First-principles data

r2SCAN meta-GGA predicts that intermetallic Rh2Pt4In7Sn (Pm) has a smallest first-neighbour distance of rhodium of 2.721 Å and a largest Rh–ligand distance in the first coordination shell of 2.782 Å.

r2SCAN meta-GGA gives Ca2RhZnO6 (C2/m) a smallest first-neighbour distance of rhodium of 1.926 Å and a largest Rh–ligand distance in the first coordination shell of 1.927 Å.